Computed values

Ge, O_Ge
functional: r2SCAN
number of unpaired electrons per defect of charge 0: 0.0
number of unpaired electrons per defect of charge -1: 1
number of unpaired electrons per defect of charge -2: 0.0
O local moment for q = -1 (PAW sphere): 0.04 Bohr magnetons

rutile (O₂Ti), Wᵢ
functional: r2SCAN
remark: the spin is unsure; a lower state may be missing
number of unpaired electrons per defect of charge +2: 0.0
number of unpaired electrons per defect of charge +1: 1
number of unpaired electrons per defect of charge 0: 0.0

O₂Zr in No. 29, Ir_Zr
functional: r2SCAN
remark: the spin is unsure
number of unpaired electrons per defect of charge +3: 2
number of unpaired electrons per defect of charge +2: 3
number of unpaired electrons per defect of charge +1: 2
number of unpaired electrons per defect of charge 0: 1
number of unpaired electrons per defect of charge -1: 0.0
number of unpaired electrons per defect of charge -3: 0.0

zinc-blende SZn in No. 216, As_S
functional: r2SCAN
remark: the spin is unsure
number of unpaired electrons per defect of charge 0: 1
number of unpaired electrons per defect of charge -1: 0.0